First-principles data

According to r²SCAN+rVV10, Ba3Ni2Sb4 in C2/m has an optical reflectivity R at 450 nm of 33 %, an optical reflectivity R at 550 nm of 33 %, an optical reflectivity R at 633 nm of 32 % and an optical reflectivity R at 650 nm of 32 %.

According to r²SCAN+rVV10, AgCoTe2 in R-3m has an optical reflectivity R at 450 nm of 40 %, an optical reflectivity R at 550 nm of 39 %, an optical reflectivity R at 633 nm of 44 % and an optical reflectivity R at 650 nm of 44 %.

According to r2SCAN meta-GGA, Ca3Ag2 in Immm has an optical reflectivity R at 450 nm of 66 %, an optical reflectivity R at 550 nm of 73 %, an optical reflectivity R at 633 nm of 77 % and an optical reflectivity R at 650 nm of 78 %.

At the r2SCAN meta-GGA level, Nb2IrSi2 in C2/m shows an optical reflectivity R at 450 nm of 53 %, an optical reflectivity R at 550 nm of 54 %, an optical reflectivity R at 633 nm of 56 % and an optical reflectivity R at 650 nm of 55 %.

At the r2SCAN meta-GGA level, TaCo4Pd in F-43m shows an optical reflectivity R at 450 nm of 57 %, an optical reflectivity R at 550 nm of 52 %, an optical reflectivity R at 633 nm of 60 % and an optical reflectivity R at 650 nm of 62 %.

At the r2SCAN meta-GGA level, SrYB12 in Fm-3m shows an optical reflectivity R at 450 nm of 27 %, an optical reflectivity R at 550 nm of 20 %, an optical reflectivity R at 633 nm of 13 % and an optical reflectivity R at 650 nm of 11 %.

At the r2SCAN meta-GGA level, Au2GeP2 in C2/m shows an optical reflectivity R at 450 nm of 44 %, an optical reflectivity R at 550 nm of 43 %, an optical reflectivity R at 633 nm of 44 % and an optical reflectivity R at 650 nm of 44 %.

According to r2SCAN meta-GGA, PtCu5Au4 in P4/mmm has an optical reflectivity R at 450 nm of 54 %, an optical reflectivity R at 550 nm of 63 %, an optical reflectivity R at 633 nm of 65 % and an optical reflectivity R at 650 nm of 67 %.

According to r2SCAN meta-GGA, PdIn2 in Fddd has an optical reflectivity R at 450 nm of 62 %, an optical reflectivity R at 550 nm of 64 %, an optical reflectivity R at 633 nm of 66 % and an optical reflectivity R at 650 nm of 67 %.

According to r2SCAN meta-GGA, Ta3W in R-3m has an optical reflectivity R at 450 nm of 48 %, an optical reflectivity R at 550 nm of 48 %, an optical reflectivity R at 633 nm of 48 % and an optical reflectivity R at 650 nm of 48 %.

According to r2SCAN meta-GGA, Hf2ZrSn in P4/mmm has an optical reflectivity R at 450 nm of 50 %, an optical reflectivity R at 550 nm of 46 %, an optical reflectivity R at 633 nm of 58 % and an optical reflectivity R at 650 nm of 61 %.

According to r2SCAN meta-GGA, ZrCu2 in Cmcm has an optical reflectivity R at 450 nm of 49 %, an optical reflectivity R at 550 nm of 55 %, an optical reflectivity R at 633 nm of 59 % and an optical reflectivity R at 650 nm of 59 %.